First-principles data

* GeO4Sn in Pmn2_1, orthorhombic, -1.6% equibiaxial strain in (001): rigid-ion Morse (force field) volume 10.5 Å³/atom
* BiNaS2 in C2/m, monoclinic: PBE volume 24.4 Å³/atom